Formula & Symmetry & Case & Functional & Energy difference ΔE with respect to the unstrained lattice [meV atom⁻¹] & Tension-positive uniaxial stress [GPa] \\
\hline
HfPtSi & Pnma & +1.5% [001] uniaxial strain & PET-OMat-S+D3(BJ) (machine-learned potential) & 3.157 & 4.251 \\
PbCdS$_2$O$_6$ & Pm & +1% [001] uniaxial strain & PBEsol & 0.080 & 0.381 \\